Calculated properties

formula	space group	case	functional	remark	shortest Bi–neighbor distance in the first coordination shell [Å]	longest Bi–X distance (X = first-shell neighbor) [Å]
In8Al2P8BiSb	Pm	+2% biaxial strain in the (010) plane	r2SCAN meta-GGA	doubtful: the k-mesh, or the interpolation on it, may be too coarse	2.700	2.936